Computed values

[PBEsol] CuLa3O6 in P2/m, (110) surface, film thickness 6.3 Å: surface energy γ = 0.73 J m⁻²
[PBEsol] Zr6TiBi2 in P-62m: bulk elastic modulus = 101 GPa